Simulation summary

cubic Mn16Al15As [Fm-3m, no. 225]
functional: HISS
mean density of states in a window of roughly ±0.4 eV centred on EF: 0.306 states/eV per atom
spin polarization ratio near the Fermi energy: -55.80 %
maximum local spin moment: 3.938 μ_B